## orthorhombic RbPbGaSe3 (rubidium lead gallium selenide) [Cmcm]
r²SCAN+rVV10 results
closest Ga–Se contact distance: 2.36 angstrom
closest Pb–Se contact distance: 3.03 angstrom
closest Rb–Se contact distance: 3.47 angstrom

## tetragonal Zr-Ni-In compound ZrNi12In3 [P4/mmm]
r2SCAN results
closest Ni–In contact distance: 2.61 angstrom
shortest Ni–Ni bond length: 2.61 angstrom
closest Zr–Ni contact distance: 2.62 angstrom

## monoclinic PuBa2SbO6 [C2/m]
r²SCAN+U results
closest Sb–O contact distance: 2.00 angstrom
closest Pu–O contact distance: 2.32 angstrom
closest Ba–O contact distance: 2.78 angstrom

## tetragonal BaCu2CdF8 (barium copper cadmium fluoride) [I422]
r²SCAN+U results
closest Cu–F contact distance: 1.89 angstrom
closest Cd–F contact distance: 2.35 angstrom
closest Ba–F contact distance: 2.63 angstrom

## orthorhombic Sr-Ag-Au compound SrAgAu10 [Pmmm]
r2SCAN results
shortest Au–Au bond length: 2.74 angstrom
closest Ag–Au contact distance: 2.96 angstrom
closest Sr–Au contact distance: 3.28 angstrom

## rhombohedral K2PbMnI6 (potassium lead manganese iodide) [R-3]
r²SCAN+U+rVV10 results
closest Mn–I contact distance: 2.92 angstrom
closest Pb–I contact distance: 3.21 angstrom
closest K–I contact distance: 3.46 angstrom

## Sc2FeCu [P4/mmm]
r2SCAN results
closest Sc–Fe contact distance: 2.77 angstrom
closest Sc–Cu contact distance: 2.82 angstrom

## V4WFe5 [P4/mmm]
r2SCAN results
closest V–Fe contact distance: 2.51 angstrom
closest W–Fe contact distance: 2.62 angstrom

## orthorhombic Rb2Th2Se5 (rubidium thorium selenide) [Cmce]
r²SCAN+rVV10 results
closest Th–Se contact distance: 2.89 angstrom
closest Rb–Se contact distance: 3.40 angstrom

## cubic LiCr5Te8 (lithium chromium telluride) [F-43m]
r²SCAN+rVV10 results
closest Cr–Te contact distance: 2.64 angstrom
closest Li–Te contact distance: 2.66 angstrom

## monoclinic Th4SiPTe2 [P2/m]
r²SCAN+rVV10 results
closest Th–P contact distance: 2.88 angstrom
closest Th–Si contact distance: 2.91 angstrom
closest Th–Te contact distance: 3.25 angstrom

## tetragonal Ti-Ni-Pd compound Ti2NiPd9 [P4/mmm]
r2SCAN results
closest Ti–Pd contact distance: 2.67 angstrom
shortest Pd–Pd bond length: 2.73 angstrom
closest Ni–Pd contact distance: 2.75 angstrom

## K2Cd2TeO6 [C2/m]
r2SCAN results
closest Te–O contact distance: 1.95 angstrom
closest Cd–O contact distance: 2.31 angstrom
closest K–O contact distance: 2.70 angstrom

## tetragonal Mg-Ag-In compound Mg5AgIn [P4/mmm]
r2SCAN results
closest Mg–Ag contact distance: 2.79 angstrom
closest Mg–In contact distance: 3.15 angstrom
shortest Mg–Mg bond length: 3.15 angstrom

## rhombohedral Cs4CdSb2 (cesium cadmium antimonide) [R-3m]
r²SCAN+rVV10 results
closest Cd–Sb contact distance: 2.65 angstrom
closest Cs–Sb contact distance: 3.79 angstrom

## trigonal weberite CrMnNa2F7
r²SCAN+U results
closest Cr–F contact distance: 1.89 angstrom
closest Mn–F contact distance: 2.07 angstrom
closest Na–F contact distance: 2.15 angstrom

## monoclinic Li4NiFeO6 (lithium nickel iron oxide) [C2]
r²SCAN+U results
closest Ni–O contact distance: 1.86 angstrom
closest Fe–O contact distance: 1.87 angstrom
closest Li–O contact distance: 1.99 angstrom

## tetragonal K2CuBr5 (potassium copper bromide) [I4mm]
r²SCAN+rVV10 results
closest Cu–Br contact distance: 2.38 angstrom
closest K–Br contact distance: 3.42 angstrom

## Y2Fe2B2C [C2/m]
r2SCAN results
closest Fe–C contact distance: 1.78 angstrom
closest Fe–B contact distance: 1.98 angstrom
closest Y–C contact distance: 2.47 angstrom

## tetragonal Mn-Rh-Zn compound MnRh6Zn [P4/mmm]
r2SCAN results
closest Mn–Rh contact distance: 2.68 angstrom
shortest Rh–Rh bond length: 2.68 angstrom
closest Rh–Zn contact distance: 2.69 angstrom

## tetragonal Y-Sn compound Y3Sn2 [P4/mbm]
r2SCAN results
shortest Sn–Sn bond length: 3.01 angstrom
closest Y–Sn contact distance: 3.14 angstrom

## orthorhombic LaYGe3 (lanthanum yttrium germanide) [Cmcm]
r2SCAN results
shortest Ge–Ge bond length: 2.51 angstrom
closest Y–Ge contact distance: 2.94 angstrom
closest La–Ge contact distance: 3.21 angstrom

## Y7O6F9 [C2]
r2SCAN results
closest Y–O contact distance: 2.15 angstrom
closest Y–F contact distance: 2.23 angstrom

## orthorhombic ordered Ba0.5Sr0.5NpO3 [Cmmm]
r²SCAN+U results
closest Np–O contact distance: 2.23 angstrom
closest Sr–O contact distance: 2.72 angstrom
closest Ba–O contact distance: 2.75 angstrom